At the PBE0-D3(BJ) level, the gas-phase reaction Li(OtBu) → Li + OtBu shows a Li-L bond length in the reactant (L = leaving ligand, bound through O) of 1.584 Å, a sum of Wiberg-Mayer bond orders to the leaving ligand of 0.26, a k_rel (relaxed force constant) of the bond undergoing dissociation of 258 N/m, a total Bader charge of the departing ligand in the reactant complex of -0.91 e and an unrelaxed electronic dissociation energy of 366 kJ mol⁻¹.